First-principles data

When EuSiTeO$_6$ [P312] is calculated with DFT (r2SCAN), the (ρλ)_max (worst transport axis) is 194 ×10⁻¹⁶ Ω m².